Simulation summary

Vanadium replacing Ge in hexagonal GeO$_{2}$ was studied in r²SCAN, where its nearest-neighbour V–O distance, charge state +1 equals 1.72 Å, its displacement of V from the lattice site in charge state +1 equals 0.00 Å, its nearest-neighbour V–O distance, charge state 0 equals 1.78 Å, its displacement of V from the lattice site in charge state 0 equals 0.02 Å, its nearest-neighbour V–O distance, charge state -1 equals 1.87 Å and its displacement of V from the lattice site in charge state -1 equals 0.06 Å.